Computed values

DFT (r2SCAN) gives a (101)-oriented HfCoAs surface (Pnma, No. 62) (spin polarization neglected) a work function φ of 3.72 eV.
DFT (r2SCAN) predicts that a (10-1)-oriented LaTa2O6 surface (C2/m, No. 12) has a work function φ of 2.07 eV.
DFT (r2SCAN) gives a (101)-oriented Ca2Pt2Ge surface (C2/c, No. 15) a work function φ of 3.28 eV.
DFT (PBEsol) predicts that the (10-14) surface of YHfN2 (R-3m) has a work function φ of 1.94 eV.
DFT (r2SCAN) predicts that a (101)-oriented DyPdSn surface (Pnma, No. 62) has a work function φ of 3.40 eV.
r²SCAN+rVV10 predicts that a (0001)-oriented ThTcBr surface (R-3m, No. 166) has a work function φ of 4.18 eV.
DFT (r2SCAN) predicts that a (31-2)-oriented LiTi4N5 surface (C2/m, No. 12) has a work function φ of 3.14 eV.
DFT (r2SCAN) predicts that a (211)-oriented PrIr2Zn4 surface (P42/mnm, No. 136) has a work function φ of 4.08 eV.
DFT (r2SCAN) gives a (10-10)-oriented MnAl5 surface (P-62m, No. 189) a work function φ of 4.04 eV.
DFT (r2SCAN) predicts that a (211)-oriented Zr2Pt surface (I4/mcm, No. 140) has a work function φ of 4.00 eV.
DFT (r2SCAN) predicts that a (01-11)-oriented Fe2Co3Ga surface (P-3m1, No. 164) has a work function φ of 4.11 eV.
DFT (r2SCAN) predicts that a (100)-oriented BaPdSi3 surface (I4mm, No. 107) has a work function φ of 3.46 eV.
DFT (r2SCAN) predicts that a (013)-oriented Th2S3-type dititanium trioxide surface (Pnma, No. 62) has a work function φ of 3.22 eV. Experiment gives Ti2O3 (R-3c) a work function of 3.9 eV (single crystal, (10-12) face, UHV cleaved).
DFT (r2SCAN) gives a (310)-oriented Pd3Pb2As surface (Cmc21, No. 36) a work function φ of 4.22 eV.
DFT (r2SCAN) predicts that a (130)-oriented ZrRhCu surface (Cmcm, No. 63) has a work function φ of 3.98 eV.
DFT (r2SCAN) predicts that a (102)-oriented Tb2Pd5Ge2 surface (P4/mmm, No. 123) has a work function φ of 4.19 eV.
DFT (r2SCAN) predicts that the (110) surface of Ca3Bi2O (Cmcm) has a work function φ of 3.89 eV.
DFT (r2SCAN) predicts that the (110) surface of ScRh2Sb (Fm-3m) has a work function φ of 3.86 eV.
DFT (r2SCAN) predicts that a (103)-oriented MgPd2Al surface (P4/mmm, No. 123) has a work function φ of 4.24 eV.
DFT (r2SCAN) predicts that a (201)-oriented Ta5Ni surface (C2/m, No. 12) (spin polarization neglected) has a work function φ of 3.98 eV.
DFT (r2SCAN) gives a (0001)-oriented Sr5Al9 surface (R-3m, No. 166) a work function φ of 2.47 eV.
DFT (r2SCAN) gives the (211) surface of HfNi4P2 (P42/mnm) (no spin) a work function φ of 4.58 eV.
DFT (r2SCAN) predicts that a (023)-oriented Hf3S surface (Cmcm, No. 63) has a work function φ of 4.06 eV.
DFT (r2SCAN) predicts that a (110)-oriented A15 Ta3Sb surface has a work function φ of 4.26 eV.
DFT (r2SCAN) predicts that a (112)-oriented Tb3Cu2Ge4 surface (C2/m, No. 12) has a work function φ of 3.87 eV.
DFT (r2SCAN) predicts that a (061)-oriented YGeSi surface (Cmcm, No. 63) has a work function φ of 4.31 eV.
DFT (r2SCAN) gives a (001)-oriented ThOs2SiC surface (Cmcm, No. 63) a work function φ of 3.12 eV.
DFT (r2SCAN) predicts that a (013)-oriented TaNiGe surface (Pnma, No. 62) (spin polarization neglected) has a work function φ of 4.46 eV.
r²SCAN+D4 predicts that a (001)-oriented TaTeS surface (P21/m, No. 11) has a work function φ of 5.33 eV.
DFT (r2SCAN) predicts that the (170) surface of YPdCd2 (Cmcm) has a work function φ of 3.55 eV.
r²SCAN+rVV10 gives a (101)-oriented La3PtSn surface (Pnma, No. 62) a work function φ of 2.53 eV.
DFT (r2SCAN) gives a (110)-oriented Sc3TlN surface (Pm-3m, No. 221) a work function φ of 2.82 eV.